Crystal & Space group & Method & Remark & S-wave velocity of the polycrystalline material [km/s] & Debye temperature (elastic) [K] \\
\hline
monoclinic Si$_{2}$S$_{3}$O & C2 & PET-OMAD-S (machine-learned potential) & - & 3.125 & 375.7 \\
monoclinic Li$_{3}$H$_{3}$I$_{2}$ClBr$_{3}$ & Cm & GGA-PBEsol & - & 1.246 & 143.0 \\
rhombohedral Cr$_{2}$MoMn & R-3m & GGA-PBEsol & doubtful & 3.666 & 528.1 \\
Hf3TaNb2Au2 & I4mm & PET-OMat-S (machine-learned potential) & - & 1.777 & 221.9 \\
Rh2CuAl & P4/mmm & GGA-PBEsol & - & 3.033 & 432.4 \\
triclinic In$_{6}$N$_{2}$P$_{2}$SbAs & P1 & GGA-PBEsol & - & 2.262 & 264.5 \\
monoclinic NaTlCdSe$_{2}$ & C2/m & r²SCAN & - & 1.400 & 152.0 \\
tetragonal Ba$_{4}$MnZn$_{3}$Ge$_{4}$ & I-42m & GGA-PBEsol & - & 1.960 & 219.9 \\